DFT results

Q: What does ωB97M-V//ωB97X-D3(BJ) give for gaseous NiH(dmap) (name: (1-dimethylamino-2-propoxo)hydridonickel) (remark: the singlet is spin-contaminated, so the true gap may differ much)?
A: The ΔE_elec(singlet − triplet) is 0.35 eV.

Task: estimate the PBE0-D3(BJ)//ωB97X-D3(BJ) result for gaseous Mo(NH2)3⁺ (triplet, cation of: triamidomolybdenum) (remark: the singlet is spin-contaminated, so the true gap is probably about twice this).
Answer: ΔE_elec(singlet − triplet) 0.33 eV

Task: estimate the r²SCAN-D4//ωB97X-D3(BJ) result for gaseous MoOF⁻ (triplet, anion of: fluorooxomolybdenum) (remark: the singlet is spin-contaminated, so the true gap is probably about twice this).
Answer: ΔE_elec(singlet − triplet) 0.14 eV

Task: estimate the ωB97M-V//ωB97X-D3(BJ) result for gaseous CrO2F⁻ (triplet, anion of: fluorodioxochromium) (remark: the singlet is spin-contaminated, so the true gap may differ much).
Answer: ΔE_elec(singlet − triplet) 0.27 eV

Q: What does B2GP-PLYP-D3(BJ)//ωB97X-D3(BJ) give for gaseous Fe(CO)3(CNMe) (name: tricarbonyl(methyl isocyanide)iron) (remark: a ground state's spin is unsure; spin-contaminated)?
A: The ΔE_elec(singlet − triplet) is -1.66 eV.

Q: What does B2GP-PLYP-D3(BJ)//ωB97X-D3(BJ) give for gaseous CF2=CH⁺ (triplet, cation of: 2,2-difluorovinyl radical) (remark: a ground state's spin is unsure)?
A: The ΔE_elec(singlet − triplet) is 0.22 eV.

Q: What does PBE0-D3(BJ)//ωB97X-D3(BJ) give for gaseous Ti(OMe)⁺ (triplet, cation of: methoxotitanium) (remark: the singlet is spin-contaminated, so the true gap is probably about twice this)?
A: The ΔE_elec(singlet − triplet) is 0.42 eV.

Q: What does ωB97M-V//ωB97X-D3(BJ) give for gaseous Mo(CO)(NO)⁺ (triplet, cation of: carbonyl(nitrosyl)molybdenum) (remark: the singlet is spin-contaminated, so the true gap may differ much; spin-contaminated)?
A: The ΔE_elec(singlet − triplet) is 0.21 eV.

Task: estimate the PBE0-D3(BJ)//ωB97X-D3(BJ) result for gaseous PtF2 (name: platinum difluoride) (remark: the singlet is spin-contaminated, so the true gap is probably about twice this).
Answer: ΔE_elec(singlet − triplet) 0.35 eV

Task: estimate the PBE0-D3(BJ)//ωB97X-D3(BJ) result for gaseous Sn(O2CH)⁻ (triplet, rearranged, anion of: (formato)tin) (remark: the singlet is spin-contaminated, so the true gap is probably about twice this).
Answer: ΔE_elec(singlet − triplet) 0.23 eV

Q: What does r²SCAN-D4//ωB97X-D3(BJ) give for gaseous RhCl(NH2)⁻ (triplet, anion of: amidochlororhodium) (remark: the singlet is spin-contaminated, so the true gap is probably about twice this)?
A: The ΔE_elec(singlet − triplet) is 0.34 eV.

Q: What does r²SCAN-D4//ωB97X-D3(BJ) give for gaseous WCl3Br2⁻ (triplet, anion of: dibromotrichlorotungsten) (remark: the singlet is spin-contaminated, so the true gap is probably about twice this)?
A: The ΔE_elec(singlet − triplet) is 0.40 eV.